CaPd2Ga2 (P4/nmm) was studied in DFT-r2SCAN, where its modulus of rigidity equals 20 GPa and its Young modulus equals 55 GPa.
rhombohedral titanium tantalum iridium carbide (Ti₅Ta₂Ir₂C₆) (#166) was studied in DFT-r2SCAN, where its enthalpy of formation equals -0.81 eV atom⁻¹.
cubic Lu₃AsSe₃ (#214) was studied in DFT-r2SCAN, where its volume per atom equals 25.9 Å3/atom.
A (112̄2)-oriented surface of hexagonal niobium nitride (Nb₅N₆) (#193) was studied in DFT-r2SCAN, where its workfunction equals 4.02 eV.
triclinic Ag₄PbMg₁₃In₂Te₂₀ (#1) was studied in r²SCAN+rVV10, where its bulk elastic modulus equals 34 GPa.
Within r²SCAN+rVV10, with faces that a learned potential relaxed and DFT didn't, tetragonal In-Sn-Bi compound InSn₂Bi (#122) (face: (0 0 1)) is found to have an E_f (5 nm NP, from slabs relaxed by MLIP, not DFT) of 0.223 eV atom⁻¹.
Within DFT-r2SCAN, tetragonal Co-Pd compound CoPd (#129) is found to have an enthalpy of formation of 0.01 eV atom⁻¹.
Within r²SCAN+U, monoclinic platinum tantalum molybdenum oxide (PtTa₁₆Mo₇O₄₈) (#8) (remark: the magnetic order is undecided) is found to have a largest atomic magnetic moment of 1.84 Bohr magnetons, a spontaneous magnetization of 0.11 T and an energy change from FM to the most stable non-FM ordering of -4 meV per magnetic atom.
HgAlSiO4(OH) (Pnma) was studied in DFT-r2SCAN, where its optical dielectric constant calculated with r2SCAN equals 3.64.
A (112̄1)-oriented surface of C40 tantalum digermanide was studied in DFT-r2SCAN, where its workfunction equals 4.37 eV.
trigonal strontium magnesium nitride (SrMg₂N₂) (#164) was studied in evGW0, where its computed VBM–CBM gap equals 3.51 eV.
Within DFT-HSE06, Rb2TeCl4 (I4/mmm) is found to have a computed minimum direct band gap of 3.19 eV and a bandgap calculated with spin–orbit coupling (SOC) of 3.09 eV.
tetragonal Rb₁₁SbTe₄ (#87) was studied in HSE06+D3, where its net spin moment equals 0.00 μB/atom.
Within RPBE, the (201) surface of ScPd6Sn (P4/mmm) (remark: on (201), C next to Pd and Sc, H to Pd) is found to have a DFT-RPBE energy of side-by-side CH₄ dissociation products of 0.70 eV.
Within DFT-r2SCAN, a (0001)-oriented surface of rhombohedral Zr₄SnB₂N₂ (#160) is found to have a γ_surf of 1.92 J m⁻².
monoclinic Zn₈Al₈BiAs₇S₈ (#8) was studied in r²SCANh, where its volume per atom equals 21.7 Å3/atom.
Within r²SCAN+rVV10, the (10-10) surface of Al2S3 (P31c) is found to have a γ_surf of 0.78 J m⁻².
tetragonal zirconium diarsenide (#129) was studied in DFT-r2SCAN, where its bulk elastic modulus equals 117 GPa.
cubic lithium silver cerium fluoride (LiAg₂CeF₆) (#225) was studied in DFT-HSE06 (remark: the magnetic order is undecided), where its largest atomic magnetic moment equals 0.90 Bohr magnetons, its spontaneous magnetization equals 0.08 T and its energy change from FM to the most stable non-FM ordering equals 0.0 meV per magnetic atom.
Within DFT-r2SCAN, the (10-12) surface of Sc4AlN3 (P63/mmc) is found to have a γ_surf of 1.74 J m⁻².
Within DFT-r2SCAN, monoclinic cesium hafnium molybdenum oxide (Cs₈HfMo₆O₂₄) (#12) is found to have an E_f(V_O) at the surface of 4.83 eV.
A (102̄)-oriented surface of monoclinic ordered NiGe₀.₇₅Si₀.₂₅ (#11) (non-spin-polarized) was studied in r²SCAN+rVV10, where its γ_surf equals 1.83 J m⁻².
trigonal NaSnGe₄N₇ (#159) (non-spin-polarized) was studied in DFT-r2SCAN, where its volume per atom equals 12.2 Å3/atom.
A (110)-oriented surface of cubic ordered Zr₀.₅Ti₀.₅Co₂ (#216) was studied in DFT-r2SCAN, where its γ_surf equals 2.50 J m⁻².